Computed values

Calculations on CaAgAl6 in P4/mmm with r2SCAN yield a CIELAB lightness L* of 83, a colour parameter a* of 0.00, a b* of -3 and a chroma C* of 3.

Calculations on LaMg2PtSn in I4mm with r2SCAN yield a CIELAB lightness L* of 80, a colour parameter a* of 5, a b* of 2 and a chroma C* of 5.

With r2SCAN, we obtain for TiRh2Pt5 in Pbam a CIELAB lightness L* of 88, a colour parameter a* of 0.00, a b* of 0.00 and a chroma C* of 0.00.

Calculations on CsGa2Bi2 in I4/mmm with r²SCAN+rVV10 yield a CIELAB lightness L* of 71, a colour parameter a* of 2, a b* of 2 and a chroma C* of 2.

Calculations on RaAgF6 in R-3m with r2SCAN yield a CIELAB lightness L* of 46, a colour parameter a* of -1, a b* of -7 and a chroma C* of 7.

With r2SCAN, we obtain for CaAu2Al3 in C2/m a CIELAB lightness L* of 80, a colour parameter a* of 2, a b* of 4 and a chroma C* of 5.

With r2SCAN, we obtain for Co2ZrIn in Fm-3m a CIELAB lightness L* of 74, a colour parameter a* of -1, a b* of -4 and a chroma C* of 4.

With r2SCAN, we obtain for Ca2NiRhGe4 in Amm2 a CIELAB lightness L* of 71, a colour parameter a* of 2, a b* of 0.00 and a chroma C* of 2.

Calculations on Sr2Al7Sn in P-4m2 with r2SCAN yield a CIELAB lightness L* of 83, a colour parameter a* of 1, a b* of -4 and a chroma C* of 4.

With r2SCAN, we obtain for Ti8Zn in I4/mmm a CIELAB lightness L* of 79, a colour parameter a* of 0.00, a b* of 4 and a chroma C* of 4.

With r2SCAN, we obtain for Ni2ZrAl in Fm-3m a CIELAB lightness L* of 73, a colour parameter a* of -1, a b* of 0.00 and a chroma C* of 1.

With r2SCAN, we obtain for Ca5Sn2 in Cccm a CIELAB lightness L* of 77, a colour parameter a* of 0.00, a b* of 3 and a chroma C* of 3.